Computed values

Crystal  Space group  Method  E_f [eV atom⁻¹]
Cr3TiS6  P-31c, no. 163  r2SCAN  -1.19